Simulation summary

At the r2SCAN level, Zr substituting for Y (8-fold site) in Y3Pd2Ga [P4/mmm] (1 in 12) shows an a of 3.502 Å, a cell parameter along the c axis of 10.62 Å, an average of the 8 shortest interatomic distances from the doping site of 2.878 Å and a relative change in volume per atom of -0.947 %.

According to r2SCAN, Ga5Al3As7Sb [Pm] has an a of 7.022 Å, a b-axis length of 4.053 Å and a cell parameter along the c axis of 13.43 Å.

According to PBEsol, Pd_{Co} in Ir2CoPt [P4mm] (substitution level 1/8) has an a of 2.695 Å, a cell parameter along the c axis of 7.476 Å, an average of the 12 shortest interatomic distances from the doping site of 2.681 Å and a relative change in volume per atom of 1.092 %.

At the r2SCAN+D3(BJ) level, MgMoO4 (magnesium molybdate) [C2/c] shows an a of 6.274 Å, a b-axis length of 12.06 Å and a cell parameter along the c axis of 4.828 Å.